Computed values

formula  symmetry  case  functional  remark  result  experiment
Ba3Si2O7  P21/c  -  r2SCAN meta-GGA  -  magnetic moment 0.0 μB per atom  -
SrCu2SiS4  I-42m  -  r2SCAN meta-GGA  -  density 3.90 g/cm³; energy above competing phases 31 meV/atom; cohesive energy 4.29 eV/atom  SrCu2SiS4 (trigonal): density = 3.825 g/cm³ (from X-ray cell)
K8FeSb7S16  C2  -  r2SCAN+rVV10  -  magnetic moment 0.0 μB per atom  -
ordered Ta0.5Nb0.5B  Pmn21  -  r2SCAN meta-GGA  -  magnetic moment 0.0 μB per atom  -
SrCuZnGaS4  Cc  -  r2SCAN meta-GGA  -  formation energy -1.2 eV per atom  -
Bi(SO3)F  P21/m  -  r2SCAN+rVV10  -  electrons' distance to the next band at their edge 0.39 eV; holes' least distance to the next band, among the states near their edge 0.00 eV; hole mass in the lightest direction 1.30 mₑ; hole mass in the heaviest direction 9.46 mₑ; distance from the holes' edge to the other spin's 0.00 eV; holes' distance to the next band at their edge 0.34 eV  -
Be2SnSiAs4  I-4  (102) slab  r2SCAN meta-GGA  -  surface energy 0.9 J/m²  -
rubidium lithium aluminum arsenide (Rb2LiAlAs2)  Pmma  (101) slab  HSE06, as a correction to r2SCAN+rVV10  about 1.1 eV more on a face of like energy  ionisation energy by HSE06 2.32 eV; electron affinity by HSE06 at the most stable face 1.77 eV  -
lutetium bismuth antimonide (Lu4BiSb3)  Pm-3m  -  r2SCAN+rVV10  -  magnetic moment 0.0 μB per atom  -
strontium manganese titanium oxide (Sr2MnTiO6)  P4/mmm  -  DFT (PBEsol)  -  calculated band gap 1.1 eV  -
barium titanium nitride (BaTiN2)  P4/nmm  (001) slab  r2SCAN meta-GGA  on (001), N next to Ba, H to Ba and N  barrier to splitting adsorbed NH3 in r2SCAN 0.15 eV; transition-state energy for splitting NH3 in r2SCAN -0.32 eV  -
lithium copper aluminum telluride (LiCuAl2Te4)  I-4  -  HSE06 hybrid DFT  -  calculated least direct gap 2.62 eV  -
YZr2VO8  P2/c  -  r2SCAN meta-GGA  -  magnetic moment 0.0 μB per atom  -
Ti2ON  I41/amd  -  r2SCAN meta-GGA  -  density 5.42 g/cm³; energy above competing phases 103 meV/atom; cohesive energy 6.52 eV/atom; states at Fermi level 0.64 per eV per atom  -
strontium nitride (SrN4)  I41/amd  -  r2SCAN+rVV10  -  density 2.60 g/cm³; energy above competing phases 129 meV/atom; cohesive energy 4.54 eV/atom; states at Fermi level 0.46 per eV per atom  -
Pt2AlGe  Pmc21  -  r2SCAN meta-GGA  -  bulk modulus 166 GPa  -